| formula | space group | functional | V/N [Å³ per atom] |
|---|---|---|---|
| Ti2Pd2Cu2InAl | P-4m2 | r²SCAN | 15 |